Calculated properties

crystal	space group	method	energy of formation [eV/atom]	experiment
CaCO3	Pnma	DFT (r2SCAN)	-2.15	formation enthalpy -1207 kJ/mol (BaCO3 type, 298 K)